a mean-field microkinetic model on r2SCAN+rVV10//rev-vdW-DF2 (worse than guessing on published processes) gives thermal atomic layer deposition of molybdenum on the Mo(110) surface using CpMo(CO)2(η³-C3H5) followed by HI and then H2 (doses: 10 Pa for 2 s then 100 Pa for 10 s then 100 Pa for 10 s, with 5 s purges) (remark: this model missed its lab check; the precursor already loosens a ligand as it lands; the model has no sink for the precursor's carbon, so any that stays limits growth; no growth of Mo, with solid MoC favoured; that may be false, as this functional puts deposition too far uphill) a net Mo growth per cycle at 200 °C of 0.00 atoms/nm², a net Mo growth per cycle at 300 °C of 0.00 atoms/nm² and a net Mo growth per cycle at 400 °C of 0.025 atoms/nm².